CsInThCl6 (P-31c) / r2SCAN+rVV10 / average Bader volume of Cs: 39.0 Å^3 / average Bader volume of In: 32.4 Å^3 / average Bader volume of Th: 20.2 Å^3 / average Bader volume of Cl: 36.9 Å^3
LiCu2TaSe4 (P-42m) / HSE06 / calculated min. direct gap: 2.81 eV / calculated SOC-corrected band gap: 2.34 eV / calculated Eg^dir (with SOC): 2.81 eV
NaO2 (Pbca) / r²SCAN / n-type DOS effective mass: 2.1 m_e / effective DOS Nc (T = 300 K): 7.4e+19 per cm³ / CB1–CB2 separation within the CBM spin channel: 0.25 eV / separation between Ec↑ and Ec↓: 4.41 eV / hole effective mass: 5.1 m_e / hole DOS mass mdh: 5.1 m_e
Re3As7 (Im-3m) / r²SCAN / shear modulus: 89.6 GPa / elastic modulus (E): 229 GPa / Poisson ratio (ν): 0.28 / calculated density: 10.6 g/cm^3 / incompressibility K: 173 GPa / A^U: 0.15
CaAu4Al3 (P4/mmm) / r²SCAN / real part ε1 of the complex permittivity for 633 nm light: -18 / absorptive part ε2 of the complex permittivity for 633 nm light: 16
SmZnAsO (P4/nmm) / r²SCAN / minimum samarium–oxygen bond distance d_min: 2.30 Å / minimum zinc–arsenic bond distance d_min: 2.55 Å
MgNi4Al3 (R-3m) / r²SCAN / imaginary dielectric function ε2 (interband only) at 0.5 eV: 32 / imaginary dielectric function ε2 (interband only) at 0.75 eV: 7.7 / imaginary dielectric function ε2 (interband only) at 1 eV: 5.6 / imaginary dielectric function ε2 (interband only) at 1.25 eV: 6.7 / imaginary dielectric function ε2 (interband only) at 1.5 eV: 6.3 / imaginary dielectric function ε2 (interband only) at 2 eV: 8.2
Mg8RuIr2 (Immm) / r²SCAN / real part ε1 of the complex permittivity for 633 nm light: -1.6 / absorptive part ε2 of the complex permittivity for 633 nm light: 22
AcCd5 (P6/mmm) / r²SCAN / heat of formation: -0.28 eV/atom
TiP (P6_3/mmc) / r²SCAN / average net Bader charge per Ti atom: 1.51 e / average net Bader charge per P atom: -1.51 e
Tl2TcBr4Cl2 (C2/m) / r2SCAN+rVV10 / calculated min. direct gap: 1.80 eV / calculated SOC-corrected band gap: 1.54 eV
La2Zn2Al (C2/m) / r²SCAN / R at λ = 450 nm: 59 % / R at λ = 550 nm: 61 % / R at λ = 633 nm: 59 % / R at λ = 650 nm: 59 %